| formula | space group | method | result |
|---|---|---|---|
| Sr2CoPoO6 | P2_1/c | r2SCAN+U | nearest-neighbour Po–O distance 2.05 Å; nearest-neighbour Co–O distance 2.08 Å; nearest-neighbour Sr–O distance 2.52 Å |
| Sr6Cu2N | P21/c | r²SCAN | nearest-neighbour Sr–N distance 2.59 Å; nearest-neighbour Sr–Cu distance 3.14 Å |